{"formula": "BaMnP2O8", "sg": "P-3", "xc": "r²SCAN+SOC", "Mn orbital moment for magnetization along the c axis [Bohr magnetons]": -0.016, "μ_orb of Mn (spins ∥ a) [Bohr magnetons]": -0.016}
{"formula": "CrNbGe", "sg": "Pnma", "xc": "r²SCAN+SOC", "Cr orbital moment for magnetization along the c axis [Bohr magnetons]": -0.008, "μ_orb of Cr (spins ∥ a) [Bohr magnetons]": -0.007}
{"formula": "K2MnSe2", "sg": "Ibam", "xc": "r²SCAN+SOC", "μ_orb of Mn (spins ∥ b) [Bohr magnetons]": 0.017, "μ_orb of Mn (spins ∥ a) [Bohr magnetons]": 0.017}
{"formula": "TlMnIO6", "sg": "P312", "xc": "r²SCAN+SOC", "orbital magnetic moment of manganese with spins along [0.05 0 1] [Bohr magnetons]": -0.015, "orbital magnetic moment of manganese with spins along [1 0 −0.03] [Bohr magnetons]": -0.015}
{"formula": "Ir2CoSc3", "sg": "Cmmm", "xc": "r²SCAN+SOC", "μ_orb of Co (spins ∥ a) [Bohr magnetons]": 0.039, "μ_orb of Co (spins ∥ b) [Bohr magnetons]": 0.040}
{"formula": "MnMgF4", "sg": "Cmmm", "xc": "r²SCAN+SOC", "Mn orbital moment for magnetization along the c axis [Bohr magnetons]": 0.002, "μ_orb of Mn (spins ∥ b) [Bohr magnetons]": 0.002}
{"formula": "Pt6Fe5Mo", "sg": "Immm", "xc": "r²SCAN+SOC", "μ_orb of Mo (spins ∥ b) [Bohr magnetons]": -0.003, "Mo orbital moment for magnetization along the c axis [Bohr magnetons]": -0.052}
{"formula": "IrMnSi", "sg": "P-62m", "xc": "r²SCAN+SOC", "Mn orbital moment for magnetization along the c axis [Bohr magnetons]": 0.042, "Ir orbital moment for magnetization along the c axis [Bohr magnetons]": 0.037, "μ_orb of Mn (spins ∥ a) [Bohr magnetons]": 0.047, "μ_orb of Ir (spins ∥ a) [Bohr magnetons]": 0.029}
{"formula": "Pd2RhMn", "sg": "P4/mmm", "xc": "r²SCAN+SOC", "Mn orbital moment for magnetization along the c axis [Bohr magnetons]": 0.019, "Rh orbital moment for magnetization along the c axis [Bohr magnetons]": 0.003, "μ_orb of Mn (spins ∥ a) [Bohr magnetons]": 0.016, "μ_orb of Rh (spins ∥ a) [Bohr magnetons]": 0.015}
{"formula": "Mn2LaBaSe5", "sg": "P4/mmm", "xc": "r²SCAN+SOC", "Mn orbital moment for magnetization along the c axis [Bohr magnetons]": 0.016, "μ_orb of Mn (spins ∥ a) [Bohr magnetons]": 0.022}
{"formula": "RuMn2As", "sg": "F-43m", "xc": "r²SCAN+SOC", "As orbital moment for magnetization along [1 −1 1] [Bohr magnetons]": -0.002, "Ru orbital moment for magnetization along [110] [Bohr magnetons]": 0.008, "As orbital moment for magnetization along [110] [Bohr magnetons]": 0.000}
{"formula": "Pd9MnZr2", "sg": "P4/mmm", "xc": "r²SCAN+SOC", "Zr orbital moment for magnetization along the c axis [Bohr magnetons]": 0.003, "Mn orbital moment for magnetization along the c axis [Bohr magnetons]": 0.014, "μ_orb of Zr (spins ∥ a) [Bohr magnetons]": 0.002, "μ_orb of Mn (spins ∥ a) [Bohr magnetons]": 0.013}